- bare (100) face of Si with tilted dimers in p(2×2) periodicity, one impact of a neutral 5 eV F atom, incident along the normal, on a line that passes 1.79 Å from Si at the top and 0.84 Å from Si 1.4 Å below the top, slab at 0 K: r²SCAN molecular dynamics (remark: the total energy wasn't well conserved; one trajectory, not a mean) greatest recoil energy of any of the slab's Si atoms 1.46 eV